At the PBEsol level, a (010)-oriented film of Hf2TiIrO8 (~10 Å slab cut parallel to {110} of the tetragonal parent structure, with S occupying the outermost O sites) shows a mean nearest-neighbour distance of 1.988 Å, a vertical height h between the lowest and highest atoms of 10.62 Å and a d_NN between a substituted site and the rest of the film of 2.245 Å.

At the HISS level, the (100) surface of NiHfAs2 (space group P4/nmm) (9.5 Å film) (remark: doubtful: it includes the strain energy of another functional's geometry) shows a γ_surf of 1.49 J m⁻².

At the LDA level, a V_As (q = 0) center in Ti5As3 (space group #193) (titanium-rich, 32 atoms/cell) (remark: doubtful: it includes the strain energy of another functional's geometry) shows a ΔE_f of 1.64 eV.

According to PBEsol, a V_Sb (q = 0) center in SrPt5Sb (space group #2) (42-atom simulation cell) has a density of electronic states g(E) within roughly 0.4 eV on either side of the Fermi level of 0.663 states/eV per atom.

At the LDA level, Pt2Co3Ni2Al7 (space group #10) shows a density of electronic states g(E) within roughly 0.4 eV on either side of the Fermi level of 0.555 states/eV per atom, a spin polarization around the Fermi energy of -5.09 % and a largest local spin magnetic moment μ_spin of 0.394 μB.

At the SevenNet-l3i5 (machine-learned potential) level, a (110)-oriented NbRuCu surface (space group #107) (6.8-Å-thick slab) shows a γ_surf of 1.98 J m⁻².

At the r2SCAN+rVV10 level, P substituting for O (next to 1 O) in LuO2 (space group C2/m) (1 in 16) shows a total spin magnetic moment of the cell of 1 μB and a largest local spin magnetic moment μ_spin of 0.149 μB.

According to BEEF-vdW, a neutral Br vacancy (site 2 of 2) in PtBr2I2 (space group P-1) (30-atom cell, from the pure elements) (remark: doubtful: it includes the strain energy of another functional's geometry) has a ΔE_f of 0.88 eV.

According to PBEsol+D3(BJ), an atomically thin sheet of BaBi2F12 (space group #2) (2L) (remark: doubtful) has a hole effective mass (harmonic mean over directions) of 7.227 m_e.

According to r2SCAN+SOC, a (010)-oriented YSc5S6 surface (space group #12) (5.5-Å-thick slab) has a γ_surf of 1.09 J m⁻².

According to BEEF-vdW, Cd substituting for Nb in A15 Nb3Si (space group Pm-3n) (1 in 24) has a density of electronic states g(E) within roughly 0.4 eV on either side of the Fermi level of 0.877 states/eV per atom.

At the BEEF-vdW level, a neutral P-on-N antisite (site 2 of 2) in Ga2Al2N3P (space group Cmm2) (32-atom cell, from the pure elements) (remark: doubtful: it includes the strain energy of another functional's geometry) shows a ΔE_f of 1.58 eV.

At the rev-vdW-DF2 level, a neutral V vacancy in Hf2V3Rh (space group R-3m) (24-atom cell, from the pure elements) (remark: doubtful: it includes the strain energy of another functional's geometry) shows a ΔE_f of 2.75 eV.

At the B3LYP level, SrRu2O6 (space group #162) (remark: doubtful: the cells may be in different spin or electronic states, so their differences needn't come from the stated change) shows a calculated E_LUMO − E_HOMO of 0.651 eV.

According to MACE-MPA-0 (machine-learned potential), a (0001)-oriented TaMo6 surface (space group #166) (12.7-Å-thick slab) has a γ_surf of 3.41 J m⁻².

According to HSE06, a Mo_Au center in purple plague (AuAl2) (space group #225) (25% Mo substitution) has a density of electronic states g(E) within roughly 0.4 eV on either side of the Fermi level of 0.355 states/eV per atom.

At the PBEsol level, Fe4Co6NiPd5 (space group P-1) shows a cell volume per atom of 12.1 Å³/atom.

At the r2SCAN level, a V_La (q = 0) center (next to 6 B, 2 La and 12 Ni) in LaNi3GaB (space group #162) (36-atom supercell, referenced to the pure elements) shows a ΔE_f of 1.28 eV.

At the HSE06 level, a (010)-oriented film of MgCdHgS3 (~8 Å slab cut parallel to {100} of the tetragonal parent structure, with Se occupying the outermost S sites) shows a conduction band minimum below the vacuum level of 3.95 eV.

According to r2SCAN+rVV10, a Co_Al center in Mg3GaAlN4 (space group #9) (sublattice concentration 1/4) has a total spin magnetic moment of the cell of 4 μB and a largest local spin magnetic moment μ_spin of 2.591 μB.

At the LDA level, a neutral Ge-on-Si antisite in Ge9Si (space group I-4) (40-atom cell, Si-rich) shows a ΔE_f of -0.04 eV.

According to r2SCAN, a (10-10) film of Ca2Pd4InSn (about 8 Å thick, with Eu for the outermost Ca) has a net magnetization of 0.91 μ_B/atom.

According to HSE06+D3(BJ), 2H-vanadium diselenide (space group #194) has a net magnetization of 0.33 μ_B/atom.

According to r2SCAN, a (110)-oriented Rh4CoGa5 surface (space group #123) (4.2-Å-thick slab) (remark: doubtful) has a γ_surf of 1.57 J m⁻².